Computed values

KLiHfO3 (Cmcm)
functional: r²SCANh
computed E_gap: 5.7 eV

ordered LaIn0.25Al0.75N2 (P3121)
functional: HSE
computed E_gap: 3.5 eV

Ga2Se5 (Pnn2)
functional: HSE
computed E_gap: 2.0 eV

Sr4As2O (I4/mmm)
functional: G0W0 with spin-orbit coupling
computed E_gap: 2.3 eV